At the RPBE level, a nitrogen atom occupying an oxygen lattice site (N$_{\mathrm{O}}$) (next to 2 Zr) in TiZrBa$_2$O$_6$ (P4mm) (1 in every 24 substituted) (remark: doubtful: it includes the strain energy of another functional's geometry) shows an energy of substitution of 5.23 eV. At the PBE+D3(BJ) level, a bismuth atom occupying a sulfur lattice site (Bi$_{\mathrm{S}}$) (next to 3 Ti) in SnTiS$_4$ (P$\bar{3}$m1) (-1.2% biaxial strain in the (0001) plane, 1/16 doping) shows an energy of substitution of 2.11 eV. According to PET-OMAD-S (machine-learned potential), Pt substituting for Pd in SrPd2As2 (P2/m) (1 in 12) has an energy of substitution of 0.21 eV. According to PBE, Hg substituting for Ag in YAgO2 (P63/mmc) (under +1.2% of biaxial strain in the (0001) plane (on the ordered crystal's own axes), 1 in 8) has an energy of substitution of 1.09 eV. According to PET-OMAD-S (machine-learned potential), Zn substituting for Mg in PtMg2 (Fm-3m) (1 in 16) has an energy of substitution of 0.36 eV. According to PBE, In substituting for Pt in CdPtF6 (R-3) (1 in 4) has an energy of substitution of -3.34 eV. At the PBEsol level, In substituting for Zn in C15 HfZn2 (Fd-3m) (1 in 16) (remark: doubtful: it includes the strain energy of another functional's geometry) shows an energy of substitution of 0.54 eV. According to SevenNet-l3i5 (machine-learned potential), W substituting for Nb in HfNbCN (R3m) (1 in 7) has an energy of substitution of 1.90 eV. According to PBEsol, a gallium atom occupying an antimony lattice site (Ga$_{\mathrm{Sb}}$) in titanium diantimonide (I4/mcm) (1 in every 16 substituted) has an energy of substitution of 0.52 eV. According to LDA, a lithium atom occupying a gold lattice site (Li$_{\mathrm{Au}}$) in Sn$_4$Cu$_3$Au (C2/m) (1 in every 4 substituted) (remark: doubtful: it includes the strain energy of another functional's geometry) has an energy of substitution of 0.05 eV. According to MACE-MPA-0 (machine-learned potential), Ag substituting for Cu in LiYCu4 (F-43m) (1 in 16) has an energy of substitution of 0.13 eV. At the PBEsol level, a cadmium atom occupying a gallium lattice site (Cd$_{\mathrm{Ga}}$) in ordered In$_{0.25}$Ga$_{0.75}$Sb (P$\bar{4}$3m) (1 in every 12 substituted) (remark: doubtful) shows an energy of substitution of 0.39 eV.